compound  symmetry  case  functional  remark  result
TaHfWC₃  I4mm  -  GGA-PBE  -  density 14.15 g/cm³; mean distance to the nearest neighbour 2.229 Å; lattice constant a 3.176 Å; lattice constant c 13.47 Å; mean distance from the Hf site to its 6 nearest neighbours 2.258 Å
Zr₃N₂O₃  Cmcm  -  PBE0@PBE  -  calculated band gap 5.07 eV
ordered Y₃In₀.₅Al₀.₅N₄  C2/m  -  GGA-PBEsol  doubtful  electron effective mass 0.30 electron masses
ordered SnZr₀.₅Ti₀.₅O₃  P4/mmm  -  r²SCAN  doubtful  electron effective mass 0.79 electron masses
ZrMoSi  P6̄2m  -  MACE-MPA-0 (machine-learned potential)  -  lowest optical phonon at the zone centre (negative if imaginary) 124.4 cm⁻¹
ordered Cd₀.₅Zn₀.₅Sn₀.₅Ge₀.₅O₃  R3  -  SevenNet-l3i5 (machine-learned potential)  -  shear modulus (Hill average) 40.15 GPa; Young's modulus (Hill average) 110.2 GPa; elastic constant C11 267.7 GPa; elastic constant C12 138.4 GPa; elastic constant C13 83.46 GPa; elastic constant C33 186.1 GPa
NiO  -  sheet, -0.8% uniaxial strain in its plane, at right angles to a shortest lattice vector  GGA-PBE  -  mean distance to the nearest neighbour 1.914 Å; height between the outermost atoms 0.000 Å; shortest distance from O to its first shell of neighbours 1.914 Å; longest distance from O to its first shell of neighbours 1.914 Å; transverse strain in the plane 0.418 %
MgZnO2  P4/mmm  -  GGA-PBEsol  -  volume 9.6 Å³ per atom
Sc₆GaN₇  Immm  +0.5% (100) biaxial strain  GGA-PBEsol  -  longest distance from N to its first shell of neighbours 2.245 Å; strain normal to the (100) plane -0.229 %
Zr₃Si₃N₈  R3  -2.4% (0001) biaxial strain  r²SCAN  -  energy relative to the unstrained cell 15.15 meV/atom; mean in-plane stress, positive in tension -8.699 GPa
TiW₂Ta₂  Cm  -3.6% axial strain in the [001] direction  EAM (force field)  -  volume 16.7 Å³ per atom
BiSbCl₃I₃  P3  -  PBE+D3(BJ)  -  electron effective mass 0.46 electron masses